HSE06 run on trigonal Ti2WO6 (P-31m), (10-10) surface plane, d_slab = 4.3 Å (remark: doubtful: it includes the strain energy of another functional's geometry) finished: surface energy = 1.44 J m⁻²